{"formula": "ordered YPt2In0.5Al0.5", "case": "film with its surfaces parallel to the (10-10) planes, thickness ≈ 8 Å", "xc": "HISS", "vacuum work function [eV]": 3.9}
{"formula": "MnNiSn (110) surface", "sg": "F-43m", "case": "slab thickness = 4.1 Å", "xc": "DFT (PBEsol)", "vacuum work function [eV]": 4.4}